| formula | space group | case | functional | remark | result |
|---|---|---|---|---|---|
| cubic RbPbBr₃ | Pm3̄m | under 6 GPa pressure | DFT (PBE) | - | effective mass of electrons 0.13 mₑ |
| D022 VPd3 | I4/mmm | +2.4% biaxial strain in the (001) plane | DFT (PBE) | - | net spin moment 0.1 Bohr magnetons per atom |
| Au₇Cu | C2/m | +3% biaxial strain parallel to (100) | DFT (PBEsol) | doubtful: the k-mesh, or the interpolation on it, may be too coarse | density of states within about 0.2 eV of the Fermi energy 0.293 states/eV per atom |
| ScTe | Fm3̄m | in the unit cell of ScSe | PET-MAD-S 1.6 (machine-learned potential) | without LO-TO splitting | highest optical phonon frequency at Γ 316 cm-1 |
| ordered Mg₀.₇₅Cd₀.₂₅F₂ | Amm2 | - | SevenNet-l3i5 (machine-learned potential) | - | V/N 12 Å^3/atom |
| ordered CdS₀.₅Se₀.₅ | P3m1 | under 1.5 GPa pressure | SevenNet-l3i5 (machine-learned potential) | - | V/N 27 Å^3/atom |
| In₆P₂As₃Sb | P3m1 | +2% biaxial strain parallel to (0001) | DFT (r2SCAN) | - | density of states within about 0.4 eV of the Fermi energy 0.431 states/eV per atom; E_strained − E_unstrained 5.738 meV/atom; average in-plane stress (σxx + σyy)/2 (tensile > 0) 1.867 GPa |
| GeSSe | - | two-dimensional (2D) nanosheet | hybrid DFT (HSE06) | doubtful | ionization potential (IP) 6.5 eV |
| Ti₅NiSnGe | Amm2 | - | DFT (PBE) | - | density 6.147 g/cc; mean NN distance 2.627 angstrom; a-axis length 4.560 angstrom; length of lattice vector b 6.193 angstrom; lattice parameter c 9.363 angstrom; average Ti-site bond length (12 nearest neighbors) 2.877 angstrom |
| K₂GeAs₂ | Ibam | +2% biaxial strain parallel to (001) | DFT (PBEsol) | - | effective mass of electrons 1.06 mₑ |
| RbScO₂ | R3̄m | - | mBJ | - | calculated direct band gap 5.129 eV |
| InSe | - | two-dimensional (2D) nanosheet | PBE+D3(BJ)+SOC | - | reciprocal of the direction-averaged inverse hole effective mass 4.081 mₑ |